formula, space group, functional, nearest neighbours (Ti–Nb) [Å], nearest neighbours (Ti–Ti) [Å], nearest neighbours (Zr–Nb) [Å]
Nb2Ti3Zr2, "C2/m, #12", r²SCAN, 2.72, 2.79, 2.86